Calculated properties

- clean ruthenium (0001) surface, reaction HfCp(NMe2)3 → C11H22HfN3* + H* (by C-H scission; HfCp(NMe2)3 = (cyclopentadienyl)tris(dimethylamido)hafnium) at a full inhibitor layer of butyltrihydroxysilane (bound by Si(nBu)(OH)3 → SiC4H11O3* + ½ H2; 5.1 per nm²), less one molecule per cell,, 1.57 nm² supercell, gas pressure 10 Pa: transition-state theory on optB88-vdW//r²SCAN+rVV10 (remark: not checked against measurements; a higher saddle may lie on the way; a product has no bond to the surface, and might desorb; an unconfirmed saddle; assumes that the H is carried off; the reference layer relaxed to a lower form; with estimated vibrations) log10 of the net rate per site in s⁻¹ at 150 °C, ignoring competing reactions -28.6, log10 of the net rate per site in s⁻¹ at 250 °C, ignoring competing reactions -24.5, log10 of the net rate per site in s⁻¹ at 350 °C, ignoring competing reactions -21.7
- bare Cu(111), reaction [C5H4N]* + HfCp2Me2 → Me* + [C5H4N]Hf(C5H5)2Me* (HfCp2Me2 = bis(cyclopentadienyl)dimethylhafnium) at a full inhibitor layer of pyridine (bound by pyridine → C5H4N* + ½ H2; 4.7 per nm²), less one molecule per cell,, 1.48 nm² cell, gas at 10 Pa: transition-state theory on r²SCAN+rVV10 (remark: not checked against measurements; an unconfirmed saddle; the product can fall back, so it assumes a further step that takes 1 s; with estimated vibrations) log10 of the net rate per site in s⁻¹ at 150 °C, ignoring competing reactions -27.0, log10 of the net rate per site in s⁻¹ at 250 °C, ignoring competing reactions -24.6, log10 of the net rate per site in s⁻¹ at 350 °C, ignoring competing reactions -22.9
- clean TiN(100) surface, reaction C2H5S* → C2H4 + S* + H* at a full inhibitor layer of ethanethiol (bound by EtSH → C2H5S* + ½ H2; 5.0 per nm²), A = 1.78 nm² per cell: transition-state theory on r²SCAN+rVV10 (remark: this method missed its lab check on layers' densities and losses; the loss may only thin the layer; with estimated vibrations) log10 of the net rate per site in s⁻¹ at 150 °C, ignoring competing reactions -12.7, log10 of the net rate per site in s⁻¹ at 250 °C, ignoring competing reactions -7.8, log10 of the net rate per site in s⁻¹ at 350 °C, ignoring competing reactions -4.4, log10 of the net rate per site in s⁻¹ at 450 °C, ignoring competing reactions -1.9
- bare cubic TaN(100), distorted, reaction Hf(NMe2)4 → Hf(NMe2)3* + NMe2* (Hf(NMe2)4 = tetrakis(dimethylamido)hafnium) at a full inhibitor layer of aniline (bound by aniline → C6H6N* + ½ H2; 3.9 per nm²), 1.54 nm² supercell, gas pressure 10 Pa: transition-state theory on rev-vdW-DF2//r²SCAN+rVV10 (remark: not checked against measurements; a structure isn't fully relaxed; from a constrained structure, not a true saddle; its electronic state is in doubt; the final products' energy is unknown; the ideal slab's distortion is peculiar to this cell; with estimated vibrations) log10 of the net rate per site in s⁻¹ at 150 °C, ignoring competing reactions -52.1, log10 of the net rate per site in s⁻¹ at 250 °C, ignoring competing reactions -43.5, log10 of the net rate per site in s⁻¹ at 350 °C, ignoring competing reactions -37.6
- clean molybdenum (110) surface, reaction C2H5O* → C2H4O + H* at a full inhibitor layer of ethanol (bound by EtOH → C2H5O* + ½ H2; 5.9 per nm²), A = 1.54 nm² per cell: transition-state theory on optB88-vdW//r²SCAN+rVV10 (remark: r2SCAN+rVV10 missed its lab check on layers' densities and losses; the initial surface has a lower form; the loss may only thin the layer; with estimated vibrations) log10 of the net rate per site in s⁻¹ at 150 °C, ignoring competing reactions -1.7, log10 of the net rate per site in s⁻¹ at 250 °C, ignoring competing reactions 1.8, log10 of the net rate per site in s⁻¹ at 350 °C, ignoring competing reactions 4.2, log10 of the net rate per site in s⁻¹ at 450 °C, ignoring competing reactions 5.9
- a-HfO2 slab with 6.7 surface OH per nm², reaction [C7H17NO2Si]H* + Hf(NMe2)4 → [C7H17NO2Si]Hf(NMe2)3* + HNMe2 (Hf(NMe2)4 = tetrakis(dimethylamido)hafnium) at a full inhibitor layer of (3-aminopropyl)triethoxysilane (bound by APTES + H* → SiC7H18NO2* + C2H6O; 1.7 per nm²), less one molecule per cell,, 1.19 nm² supercell, gas pressure 10 Pa: transition-state theory on rev-vdW-DF2//r²SCAN+rVV10 (remark: not checked against measurements; one patch of a glass that a learned potential made; the reference layer relaxed to a lower form; with estimated vibrations) log10 of the net rate per site in s⁻¹ at 150 °C, ignoring competing reactions -11.0, log10 of the net rate per site in s⁻¹ at 250 °C, ignoring competing reactions -10.0, log10 of the net rate per site in s⁻¹ at 350 °C, ignoring competing reactions -9.2
- Cu2O(100) surface bearing 5.6 bridging OH groups per nm², representing the native oxide of copper, reaction [C2H5O]* + HfCl4 → Cl* + [C2H5O]HfCl3 at a full inhibitor layer of ethanol (bound by EtOH + OH* → C2H5O* + H2O; 5.6 per nm²), less one molecule per cell,, 1.43 nm² supercell, gas pressure 10 Pa: transition-state theory on rev-vdW-DF2//r²SCAN+rVV10 (remark: not checked against measurements; from a constrained structure, not a true saddle; in the adsorbed product the ligand only bridges to the surface; other bonds change too; the top may be a constrained point on the way into the layer; with estimated vibrations) log10 of the net rate per site in s⁻¹ at 150 °C, ignoring competing reactions -2.8, log10 of the net rate per site in s⁻¹ at 250 °C, ignoring competing reactions -2.4, log10 of the net rate per site in s⁻¹ at 350 °C, ignoring competing reactions -2.0
- methylated amorphous SiO2 (a model of SiOCH), with 2.8 Si-CH3 and 1.4 OH per nm², carrying the product of O-H* + Ru(dmpd)2 → O-Ru(dmpd)* + Hdmpd, reaction Ru(dmpd)* + H2 → RuH(dmpd)* + H* (with that H on an atom that held the fragment), 1.45 nm² supercell, gas pressure 10 Pa: transition-state theory on HSE06-D3(BJ)//r²SCAN+rVV10 (remark: not checked against measurements; one patch of a glass that a learned potential made; the precursor's own reaction is doubtful; the product can fall back, so it assumes a further step that takes 1 s; the slab may have a lower form) log10 of the net rate per site in s⁻¹ at 150 °C, ignoring competing reactions -15.6, log10 of the net rate per site in s⁻¹ at 250 °C, ignoring competing reactions -14.6, log10 of the net rate per site in s⁻¹ at 350 °C, ignoring competing reactions -13.9, log10 of the net rate per site in s⁻¹ at 450 °C, ignoring competing reactions -13.5
- clean tungsten (110) surface, reaction [C4H9S]* + W(CO)6 → [C4H9S]W(CO)5* + CO at a full inhibitor layer of butanethiol (bound by BuSH → C4H9S* + ½ H2; 6.1 per nm²), 1.48 nm² supercell, gas pressure 10 Pa: transition-state theory on optB88-vdW//r²SCAN+rVV10 (remark: not checked against measurements; a higher saddle may lie on the way; from a constrained structure, not a true saddle; other bonds change too; the true top may be higher; with estimated vibrations) log10 of the net rate per site in s⁻¹ at 150 °C, ignoring competing reactions -46.1, log10 of the net rate per site in s⁻¹ at 250 °C, ignoring competing reactions -38.1, log10 of the net rate per site in s⁻¹ at 350 °C, ignoring competing reactions -32.6
- a-Si3N4 surface bearing 4.3 NH2 groups and 4.3 NH groups per nm², reaction [C8H18O3P]* + Ru(tmm)(CO)3 → [C8H18O3P]Ru(tmm)(CO)2* + CO (Ru(tmm)(CO)3 = tricarbonyl(trimethylenemethane)ruthenium) at a full inhibitor layer of octylphosphonic acid (bound by OctPO3H2 + NH2* → PC8H18O3* + NH3; 4.3 per nm²), less one molecule per cell,, 1.16 nm² supercell, gas pressure 10 Pa: transition-state theory on ωB97M-V//r²SCAN+rVV10 (remark: not checked against measurements; a lower path may exist; a structure isn't fully relaxed; energies may be too low, as the slab itself rearranged; from a constrained structure, not a true saddle; its edge-sharing tetrahedra may be unusually reactive; one patch of a glass that a learned potential made; the final products' energy is unknown; the reference layer relaxed to a lower form; the slab has a lower form; with estimated vibrations) log10 of the net rate per site in s⁻¹ at 150 °C, ignoring competing reactions -50.5, log10 of the net rate per site in s⁻¹ at 250 °C, ignoring competing reactions -40.9, log10 of the net rate per site in s⁻¹ at 350 °C, ignoring competing reactions -34.3
- Si0.5Ge0.5(100)-(2×1):H (1 H per dimer atom), reaction Ge-H* + MoF6 → Ge-F* + MoHF5, 1.22 nm² supercell, gas pressure 10 Pa: transition-state theory on rev-vdW-DF2//r²SCAN+rVV10 (remark: this method missed its lab check on sticking probabilities; a higher saddle may lie on the way; an electron probably moves on adsorption; one random arrangement of the alloy; the path was followed in a higher electronic state; with estimated vibrations) log10 of the net rate per site in s⁻¹ at 150 °C, ignoring competing reactions -6.0, log10 of the net rate per site in s⁻¹ at 250 °C, ignoring competing reactions -4.6, log10 of the net rate per site in s⁻¹ at 350 °C, ignoring competing reactions -3.7, log10 of the net rate per site in s⁻¹ at 450 °C, ignoring competing reactions -3.1
- clean platinum (111) surface, reaction [C4H7O]* + MoO2Cl2 → Cl* + [C4H7O]MoO2Cl* at a full inhibitor layer of butanal (bound by butanal → C4H7O* + ½ H2; 5.4 per nm²), less one molecule per cell,, 1.67 nm² supercell, gas pressure 10 Pa: transition-state theory on rev-vdW-DF2//r²SCAN+rVV10 (remark: not checked against measurements; from a constrained structure, not a true saddle; the product can fall back, so it assumes a further step that takes 1 s; the reference layer relaxed to a lower form; the top may be a constrained point on the way into the layer; with estimated vibrations) log10 of the net rate per site in s⁻¹ at 250 °C, ignoring competing reactions -16.5, log10 of the net rate per site in s⁻¹ at 400 °C, ignoring competing reactions -15.8, log10 of the net rate per site in s⁻¹ at 550 °C, ignoring competing reactions -15.4
- amorphous WO3 with 4.1 OH per nm² (a model of tungsten's native oxide), carrying the product of MoF6 → MoF5* + F*, reaction MoF5* + H2 → MoHF4* + HF, 1.46 nm² cell, gas at 10 Pa: transition-state theory on rev-vdW-DF2//r²SCAN+rVV10 (remark: not checked against measurements; a higher saddle may lie on the way; an unconfirmed saddle; one patch of a glass that a learned potential made; the precursor's own reaction is doubtful) log10 of the net rate per site in s⁻¹ at 150 °C, ignoring competing reactions -16.8, log10 of the net rate per site in s⁻¹ at 250 °C, ignoring competing reactions -13.1, log10 of the net rate per site in s⁻¹ at 350 °C, ignoring competing reactions -10.7, log10 of the net rate per site in s⁻¹ at 450 °C, ignoring competing reactions -8.9
- product state of O-H* + MoCp2H2 → O-MoH(C5H5)2* + H2 on a-TiO2 at 4.1 OH nm⁻², reaction MoH(C5H5)2* + H2 → MoH2(C5H5)* + CpH, 1.46 nm² supercell, gas pressure 10 Pa: transition-state theory on HSE06-D3(BJ)//r²SCAN+rVV10 (remark: not checked against measurements; a lower path may exist; one patch of a glass that a learned potential made; the adsorbed and transition states count from slightly different forms of the surface; the reference surface relaxed to a lower form; the surface rearranged as it relaxed; with estimated vibrations) log10 of the net rate per site in s⁻¹ at 150 °C, ignoring competing reactions -16.2, log10 of the net rate per site in s⁻¹ at 250 °C, ignoring competing reactions -12.7, log10 of the net rate per site in s⁻¹ at 350 °C, ignoring competing reactions -10.3, log10 of the net rate per site in s⁻¹ at 450 °C, ignoring competing reactions -8.5
- a-Al2O3 slab with 7.2 surface OH per nm², reaction butanal → butanal* (bound by its C and its O, with one of the surface's OH pulled off it and onto the C in the product's settled form), 1.11 nm² supercell, gas pressure 10 Pa: transition-state theory on ωB97M-V//r²SCAN+rVV10 (remark: r2SCAN+rVV10 missed its lab check on sticking probabilities; includes a surface proton's move; one patch of a glass that a learned potential made; the product can fall back, so it assumes a further step that takes 1 s; the slab has a lower form) log10 of the net rate per site in s⁻¹ at 150 °C, ignoring competing reactions -7.5, log10 of the net rate per site in s⁻¹ at 250 °C, ignoring competing reactions -6.8, log10 of the net rate per site in s⁻¹ at 350 °C, ignoring competing reactions -8.0, log10 of the net rate per site in s⁻¹ at 450 °C, ignoring competing reactions -8.9
- clean iridium (111) surface, reaction Ru(EtCp)2 → Ru(EtCp)* + EtCp* (Ru(EtCp)2 = bis(ethylcyclopentadienyl)ruthenium) at a full inhibitor layer of (dimethylamino)trimethylsilane (bound by SiMe3(NMe2) → SiC5H14N* + ½ H2; 1.9 per nm²), 1.59 nm² supercell, gas pressure 10 Pa: transition-state theory on r²SCAN+rVV10 (remark: not checked against measurements; a higher saddle may lie on the way; from a constrained structure, not a true saddle; the inhibitors move aside, over an unknown barrier; the product can fall back, so it assumes a further step that takes 1 s; the top may be a constrained point on the way into the layer; with estimated vibrations) log10 of the net rate per site in s⁻¹ at 150 °C, ignoring competing reactions -32.2, log10 of the net rate per site in s⁻¹ at 250 °C, ignoring competing reactions -28.9, log10 of the net rate per site in s⁻¹ at 350 °C, ignoring competing reactions -26.6
- Ge(100)-(2×1), with one H on each dimer atom, reaction Ge-H* + Ru(tmm)(CO)3 → Ge-Ru(CO)3(tmm·H)* (Ru(tmm)(CO)3 = tricarbonyl(trimethylenemethane)ruthenium), 1.28 nm² cell, gas at 10 Pa: transition-state theory on rev-vdW-DF2//r²SCAN+rVV10 (remark: this method missed its lab check on sticking probabilities) log10 of the net rate per site in s⁻¹ at 150 °C, ignoring competing reactions -10.7, log10 of the net rate per site in s⁻¹ at 250 °C, ignoring competing reactions -8.5, log10 of the net rate per site in s⁻¹ at 350 °C, ignoring competing reactions -7.2, log10 of the net rate per site in s⁻¹ at 450 °C, ignoring competing reactions -7.6